rhombohedral ordered Na0.5Li0.5TaO3 in R3 by MACE-MPA-0+D3(BJ) (machine-learned potential) → bulk modulus B0 124 GPa
monoclinic ordered Ga2P0.5As0.5Bi in Cm by PET-OMat-S (machine-learned potential) → bulk modulus B0 45 GPa
trigonal RbAu3PBr in P3m1 by SevenNet-l3i5 (machine-learned potential) → bulk modulus B0 13 GPa
tetragonal ordered Si0.5Ge0.5C3 in P-4m2, periodic 1/1 multilayer by PBEsol+D3 → bulk modulus B0 284 GPa
orthorhombic ordered AlP0.75As0.25 in Amm2 by GFN1-xTB (tight binding) → bulk modulus B0 70 GPa
monoclinic ordered In0.5Al0.25Ga0.25Sb0.5As0.5 in Pm, periodic 1/1 multilayer by PET-OMAD-S (machine-learned potential) → bulk modulus B0 51 GPa
orthorhombic FeMnB2 in Pmc2_1 by SevenNet-0 (machine-learned potential) → bulk modulus B0 241 GPa
orthorhombic Mg3Sb2As2P2 in Cmm2, periodic 1/1 multilayer by PET-OMAD-S (machine-learned potential) → bulk modulus B0 48 GPa
monoclinic ordered Al0.25In0.25Ga0.5Sb in Pc, periodic 2/2 multilayer by PET-OMat-S (machine-learned potential) → bulk modulus B0 42 GPa
hexagonal ordered Hf0.5Zr0.5WN2 in P-6m2, periodic 1/1 multilayer by MACE-MPA-0 (machine-learned potential) → bulk modulus B0 224 GPa
1T-HfSe2 in P-3m1 by PET-OMAD-S+D3(BJ) (machine-learned potential) → bulk modulus B0 43 GPa
tetragonal HfScN2 in P4/mmm, periodic 1/1 multilayer by SevenNet-l3i5 (machine-learned potential) → bulk modulus B0 238 GPa
tetragonal TiCuNiAl in P4mm by PET-OMat-S (machine-learned potential) → bulk modulus B0 134 GPa
trigonal ordered Zr0.5Ti0.5S2 in P-3m1 by LDA → bulk modulus B0 48 GPa
monoclinic ordered Hf0.5Zr0.5TiN in Pm, periodic 1/1 multilayer by PET-MAD-S 1.6 (machine-learned potential) → bulk modulus B0 178 GPa
trigonal ScInGa2O6 in P-3m1, periodic 1/1 multilayer by MACE-MPA-0 (machine-learned potential) → bulk modulus B0 166 GPa